* Hf-Zr-Cu compound Hf2ZrCu5 (space group I4/mmm): BLYP (remark: doubtful: it includes the strain energy of another functional's geometry) enthalpy of mixing ΔH_mix from the P4/mmm end members Zr3Cu5 and Hf3Cu5 -1.310 meV/atom